DFT results

## RbCuS (I4/mmm), started as I4/mmm
r²SCAN results
static permittivity: 5.8

## rhombohedral ScAgSe2 (R3m, No. 160)
r²SCAN results
static permittivity: 17.0

## Cs2SrZn2S4 (C2/m)
r²SCAN results
static permittivity: 9.4

## Al3PAs2 (P3m1)
GGA-PBEsol results
static permittivity: 11.2

## monoclinic PbSn2ZnS4 (Cm, No. 8), +3% (100) biaxial strain
r²SCAN results
static permittivity: 22.5

## rhombohedral MgCd3Te3Se (R3m, No. 160)
GGA-PBEsol results
remark: doubtful
static permittivity: 10.6

## Mg2Cd2Se3S (P1)
r²SCAN results
static permittivity: 9.7

## tetragonal NaMgAsO4 (I-4, No. 82), 5 GPa
r²SCAN results
static permittivity: 4.7

## orthorhombic KAuS (Pnma, No. 62)
GGA-PBEsol results
static permittivity: 7.7

## orthorhombic BaCaF4 (Cmc21, No. 36)
r²SCAN results
static permittivity: 9.3

## tetragonal Sc2GeMoO8 (I-4, No. 82)
GGA-PBEsol results
static permittivity: 23.1

## tetragonal MgGa2S4 (P-42m, No. 111)
PBEsol+D3(BJ)-ATM results
static permittivity: 8.6

## Sc3In2GaN6 (P3m1), +3.38% shear strain between [1-100] and [0001]
r²SCAN results
static permittivity: 12.6

## trigonal RbCdIrCl6 (P312, No. 149)
GGA-PBEsol results
static permittivity: 5.8

## hexagonal LiO, +4.5% [0001]/[11-20] shear strain
r2SCAN+D3(BJ)-ATM results
static permittivity: 8.5

## tetragonal CaSiAs2 (I-42d, No. 122)
GGA-PBEsol results
remark: doubtful
static permittivity: 25.4

## rhombohedral Y3InS6 (R3, No. 146)
r²SCAN results
static permittivity: 16.6

## Mg2CdTeSe2 (Cc)
r²SCAN results
static permittivity: 7.9

## trigonal BaMg2AsBi (P3m1, No. 156)
GGA-PBEsol results
remark: doubtful
static permittivity: 18.7

## monoclinic Sc2Se2O6ClF (Pm, No. 6)
GGA-PBEsol results
static permittivity: 9.1

## Ba3La4O9 (R3)
GGA-PBEsol results
static permittivity: 30.3

## orthorhombic SrAg2SiS4 (I222, No. 23)
GGA-PBEsol results
remark: doubtful
static permittivity: 13.5

## monoclinic CaBeSe2 (Cm, No. 8)
GGA-PBEsol results
static permittivity: 11.5

## tetragonal Ga5P4As (I-4m2, No. 119)
GGA-PBEsol results
static permittivity: 13.2

## orthorhombic SrMgSe4 (I222, No. 23)
GGA-PBEsol results
static permittivity: 14.1

## rhombohedral Ir4Sb3AsSe4 (R3, No. 146)
N12 results
static permittivity: 23.7

## rhombohedral RaSrSTe (R3m, No. 160)
r²SCAN results
static permittivity: 12.0

## Be2Cd2Se3S (Cm), on the lattice of Be2Zn2Se3S
r²SCAN results
static permittivity: 8.6

## monoclinic LaY3O6 (Cm, No. 8)
r²SCAN results
static permittivity: 21.9

## monoclinic Sr2Hf3S8 (C2/m, No. 12), 2 GPa
GGA-PBEsol results
static permittivity: 19.1

## rhombohedral CsNa2LaCl6 (R3, No. 146)
r²SCAN results
static permittivity: 6.1

## rhombohedral MgCdO2 (R3m, No. 160)
r2SCAN+D3(BJ) results
remark: doubtful
static permittivity: 7.6